Computed values

At the DFT (LDA) level, a neutral N vacancy in TaNbN (P3m1) (27-atom cell, from the pure elements) (remark: doubtful: it includes the strain energy of another functional's geometry) shows a formation energy of 3.60 eV. At the AM05 level, a neutral Li interstitial defect (Li_{i}) in trigonal ThHf2O6 (No. 162) (vs. pure elements, 27 atoms/cell) (remark: doubtful: it includes the strain energy of another functional's geometry) shows a formation energy of 0.78 eV. At the DFT (PBE) level, a neutral vacancy on the O sublattice (V_{O}) in cuprite (Cu2O) (24-atom supercell, Cu-rich conditions) (remark: doubtful) shows a formation energy of 1.00 eV. According to LAK, a neutral O vacancy (next to 2 Ru and 1 W) in WRu2IrO8 (Cmmm) (24-atom cell, from the pure elements) (remark: doubtful: it includes the strain energy of another functional's geometry) has a formation energy of 4.36 eV. At the DFT (PBEsol) level, a neutral vacancy on the O sublattice (V_{O}) (next to 3 Mg and 3 Zn) in rhombohedral ordered Mg0.75Zn0.25O (No. 166) (vs. pure elements, 32 atoms/cell) shows a formation energy of 5.34 eV. According to DFT (PBEsol), a neutral vacancy on the Si sublattice (V_{Si}) (site 3 of 3) in rhombohedral ordered Ge0.125Si0.875 (No. 146) (32-atom supercell, Si-rich conditions) has a formation energy of 1.49 eV. According to DFT (LDA), a neutral vacancy on the Al sublattice (V_{Al}) in rhombohedral Ti2Ni2AlSb (No. 160) (vs. pure elements, 24 atoms/cell) (remark: doubtful: it includes the strain energy of another functional's geometry) has a formation energy of 4.49 eV. According to MACE-MPA-0 (machine-learned potential), neutral Fe on the Ni site (Fe_{Ni}) (next to 4 Ni and 8 Pt) in tetragonal FePt4Ni3 (No. 115) (vs. pure elements, 32 atoms/cell) has a formation energy of -0.41 eV.